Calculated properties

r²SCAN+D3(BJ) run on Ga2Sb2Se3Te3 in P2/m finished: calculated energy band gap = 0.00 eV
HSE06 run on CaRh2Sn7 in I4/mmm finished: calculated energy band gap = 0.00 eV
AK13 run on thortveitite-type indium disilicate, biaxially strained by -1.5% in the (010) plane finished: calculated energy band gap = 4.39 eV
PBEsol run on AlGaSc2N4 in I-4, #82, -3% axial strain in the [110] direction finished: calculated energy band gap = 2.67 eV